DFT results

amorphous InGaZnO4, Zn atom (bonded to 3 O; to 4 O without the defect; 2.24 Å from the defect) at an O vacancy (charge 0; the missing O was bonded to 1 In, 1 Ga and 1 Zn; nearest metals In at 1.6 Å, Ga at 1.7 Å, Zn at 2.2 Å, Zn at 3.0 Å and Ga at 3.6 Å)
functional: HSE06 on r2SCAN geometries
remark: such values missed their lab check; a learned potential made the glass
zinc-67 quadrupolar coupling C_Q: 48.7 MHz